Q: What does r²SCAN+D3(BJ) give for Cs3AgAuI in C2/c (remark: doubtful: it includes the strain energy of another functional's geometry)?
A: The formation energy per atom is -0.65 eV/atom.

Task: estimate the HSE06 result for the (001) surface of Pd4Ag in Immm (13.8 Å film).
Answer: E_vac − EF 5.09 eV

Task: estimate the HSE06 result for Al5Ir4Pt in P4/mmm, #123.
Answer: computed bandgap 0.00 eV

Task: estimate the MACE-MPA-0 (machine-learned potential) result for ordered Zn0.25Hg0.75S in P6_3mc, #186.
Answer: Debye temperature from elastic constants 185.1 K

Q: What does optB88-vdW give for AgBa2In3Sn4 in C222, #21?
A: The density of states N(E) averaged over approximately EF ± 0.4 eV is 0.365 states/eV per atom.

Task: estimate the r²SCAN+rVV10 result for an Ag-on-Pd substitution (AgPd) in BCu2Pd6 in Fm-3m, #225 (1 of 24 replaced) (remark: doubtful).
Answer: ΔE_sub 0.45 eV

Task: estimate the GGA-PBEsol result for a Ga-on-Al substitution (GaAl) in AlCuPt2 in I4/mmm, #139 (1 of 8 replaced).
Answer: ΔE_sub 0.87 eV

Q: What does r²SCAN give for Al3FeTi2 in P6_3/mmc, #194?
A: The cell parameter a is 5.115 Å and the c is 8.014 Å.

Q: What does MACE-MPA-0 (machine-learned potential) give for MgHg2SSe2 in Cm?
A: The V/N is 28.4 Å³/atom.

Q: What does PBEsol+DMFT give for a slab cut parallel to the (110) plane of SnTi2V (around 12 Å in thickness, indices relative to the ordered structure's axes)?
A: The long-time d-shell moment in the paramagnet (maximum over sites) is 0.972 μ_B, the maximum short-time (τ = 0) d-shell moment is 2.186 μ_B and the m*/m_band is 1.432.

Task: estimate the PET-OMat-S (machine-learned potential) result for AgCu3Ni in R3m, #160.
Answer: C44 40.38 GPa, Poisson's ratio from the Hill-averaged bulk and shear moduli 0.345, polycrystalline longitudinal sound velocity 4.676 km s⁻¹, transverse acoustic velocity vT in polycrystalline form 2.275 km s⁻¹ and Debye temperature from elastic constants 324.8 K

Q: What does GGA-PBEsol give for La3NPSb in P2_1/m, #11?
A: The cell parameter a is 8.867 Å, the unit-cell edge length b is 4.294 Å and the c is 9.473 Å.

Task: estimate the optB88-vdW result for an ultrathin sheet of TiSe2 (titanium(IV) selenide) in R-3m, #166 (1-layer slab).
Answer: formation energy per atom -1.13 eV/atom

Q: What does r²SCAN+D3(BJ) give for a Ga-on-Zn substitution (GaZn) (site 3 of 3) in CaZn11 in I4_1/amd, #141 (1 of 22 replaced) (remark: doubtful: it includes the strain energy of another functional's geometry)?
A: The ΔE_sub is 0.15 eV.

Q: What does GGA-PBEsol give for an AlGaPt2Sr(100) slab in I-4m2, #119 (slab thickness = 8.4 Å)?
A: The density of states N(E) averaged over approximately EF ± 0.2 eV is 0.482 states/eV per atom.

Q: What does mTASK give for a Re-on-Zr substitution (ReZr) in reidite (zirconium(IV) silicate) in I4_1/a, #88 (1 of 8 replaced)?
A: The total spin magnetic moment of the cell is 0.992 μ_B and the highest spin moment of any atom is 0.896 μ_B.

Q: What does SOGGA give for the (010) surface of Sn5S6 in C2/m (11.2 Å film)?
A: The electron affinity χ is 4.31 eV.

Task: estimate the HSE06 result for the (110) surface of NaGaO2 in I-42d (3.7 Å film).
Answer: ionization potential 6.40 eV

Q: What does r²SCAN give for a neutral Se vacancy (VSe) (site 6 of 6) in a sheet of Co2PdSe12Ta4 (38-site supercell)?
A: The ionization potential is 5.32 eV.

Task: estimate the r²SCAN result for ordered CaCuAs0.5Sb0.5 in P-6m2, #187.
Answer: V/N 21.6 Å³/atom

Task: estimate the r²SCAN result for the (10-10) surface of Ni5Al in P-62m (11.2 Å film).
Answer: average nearest-neighbour interatomic distance 2.418 Å, z_max − z_min of the slab's atomic positions 9.795 Å and shortest interatomic distance 2.380 Å

Q: What does r²SCAN give for TiVWMn in F-43m?
A: The cell parameter a is 6.035 Å.

Task: estimate the HSE06 result for the (001) surface of Y2AgSe in Cmcm (6.2 Å film).
Answer: computed bandgap 0.00 eV

Task: estimate the r²SCAN result for a SScSe(010) slab in P-1, #2 (slab thickness = 9.6 Å).
Answer: γ_surf 0.29 J m⁻²